Calculated properties

According to optB86b-vdW+U+SOC, UNCl (P4/nmm, #129) has a largest single-site spin moment (m_max) of 1.465 μB and a maximum on-site orbital magnetic moment (absolute value) of 1.595 μB.
According to PBEsol, LaZnAlGaGe (P4mm, #99) has a volume of 19.5 A^3/atom.
According to MEAM (force field), CoV (Pm-3m, #221) ([110] axis strained uniaxially by +0.5%) has a volume of 11.4 A^3/atom.
According to r2SCAN, argyrodite Li6PS5Cl has a ΔHf of -1.27 eV atom⁻¹.